DFT results

Compound & Space group & Theory & Minimum cobalt–phosphorus bond distance d$_{min}$ [angstrom] & Minimum cobalt–arsenic bond distance d$_{min}$ [angstrom] & Minimum barium–phosphorus bond distance d$_{min}$ [angstrom] \\
\hline
BaCo$_2$AsP & I4mm & r2SCAN & 2.19 & 2.31 & 3.38 \\